Simulation summary

formula & method & valence band offset E$_{v}$(Y$_{2}$GeO$_{5}$) − E$_{v}$(Nb$_{2}$O$_{5}$) [eV] & conduction band offset E$_{c}$(Y$_{2}$GeO$_{5}$) − E$_{c}$(Nb$_{2}$O$_{5}$) [eV] \\
\hline
monoclinic Y$_{2}$GeO$_{5}$(20$\bar{1}$)/monoclinic Nb$_{2}$O$_{5}$(001) heterojunction & r2SCAN+rVV10 with HSE06 band edges & 0.307 & 2.06 \\